A surface Al atom (bonded to 4 O, and to N of the adsorbate; 1.7 Å below the adsorbate-free surface's top heavy atom) beside intact adsorbed SiMe3(NMe2) on amorphous Al2O3 with 7.2 OH per nm² (coverage 0.90 per nm²) was studied in r2SCAN on r2SCAN+rVV10 geometries (remark: one small patch, and a learned potential made the glass; the surface is metastable, as it has a lower form), where its Bader charge on Al in the ground state equals 2.51 e and its Bader charge on core-ionised Al, counting the hole's positive charge equals 2.88 e.
Within DFT (r2SCAN), a gallium dopant on an aluminum site neighboring a vacant nitrogen site in w-AlN (net charge +1 e) (remark: the vacancy's electrons may be shared out unevenly) is found to have an average net Bader charge of 2 aluminum atoms at a distance of 2.4 Å from the defect centre of 2.15 e, an average net Bader charge of 3 nitrogen atoms at a distance of 2.4 Å from the defect centre of -2.19 e, a Q_Al (Bader, single atom at r = 2.5 Å from the defect centre) of 2.23 e, a Q_N (Bader, single atom at r = 2.9 Å from the defect centre) of -2.41 e, a Q_Al (Bader, single atom at r = 2.9 Å from the defect centre) of 2.41 e and an average net Bader charge of 2 nitrogen atoms at a distance of 3.2 Å from the defect centre of -2.41 e.